First-principles data

formula  symmetry  system  method  remark  result
tetragonal Pt$_2$Si  -  under biaxial strain of -1% in the (001) plane  PBE  -  density of states within about 0.2 eV of the Fermi level 0.251 states/eV per atom; mean Fermi velocity 10.61 10⁵ m/s; energy relative to the unstrained cell 3.083 meV/atom; mean in-plane stress, positive in tension -3.276 GPa
NbAlN$_2$ (niobium aluminum nitride)  P$\bar{3}$m1  -  r2SCAN  doubtful  mean Fermi velocity 4.594 10⁵ m/s